r2SCAN on HSE06 geometries predicts that interstitial O in wurtzite ZnO [P63mc] (charge +1, spin 1/2, about C1 symmetry, nucleus: Zn with 4 O at 1.92 to 2.10 Å, 2.1 Å from the atom with the most spin) has a ⁶⁷Zn electric quadrupole coupling e²qQ/h of 41.9 MHz and a Voronoi atomic spin population ρ of 0.020 electrons.
r2SCAN on HSE06 geometries gives the W_In-V_Ga associate in InGaZnO₄ [#10] (Ga and Zn ordered in rows, charge +2, spin 1, on the In site with 6 O at a mean 2.19 Å, about C1 symmetry, nucleus: Zn with 4 O at 1.92 to 2.00 Å, 4.09 Å from the atom with the most spin) (remark: the sign means little, as η is near 1) a ⁶⁷Zn electric quadrupole coupling e²qQ/h of -13.1 MHz.